Computed values

Crystal; Symmetry; Case; Theory; Substitution energy [eV]
Ta5In; C2/m; Mo_Ta (site 1 of 3), substituted fraction x = 1/20; r2SCAN; -0.1